[r2SCAN] Ti4C3 in C2/m, #12: superconducting temperature at other mu star (0.10) = 0.56 K, superconducting temperature at other mu star (0.16) = 0.00 K
[r2SCAN] LaY2Cu2Al7 in R-3m, #166: superconducting temperature at other mu star (0.10) = 0.00 K, superconducting temperature at other mu star (0.16) = 0.00 K
[r2SCAN] Li4Ba in P63/mmc, #194: superconducting temperature at other mu star (0.10) = 0.00 K, superconducting temperature at other mu star (0.16) = 0.00 K
[r2SCAN] Ti6Pd7Al16 in Fm-3m, #225: superconducting temperature at other mu star (0.10) = 3.8 K, superconducting temperature at other mu star (0.16) = 1.8 K
[r2SCAN] Ba4PdZn3 in Pmm2, #25: superconducting temperature at other mu star (0.10) = 2.3 K, superconducting temperature at other mu star (0.16) = 1.2 K
[PBEsol + spin-orbit coupling] LaOs2Si2 in I4/mmm, #139: superconducting temperature at other mu star (0.10) = 0.00 K, superconducting temperature at other mu star (0.16) = 0.00 K
[r2SCAN] IrTe2 in P-3m1: superconducting temperature at other mu star (0.10) = 6.2 K, superconducting temperature at other mu star (0.16) = 3.9 K
[r2SCAN] CaLaPt2 in Amm2, #38: superconducting temperature at other mu star (0.10) = 0.00 K, superconducting temperature at other mu star (0.16) = 0.00 K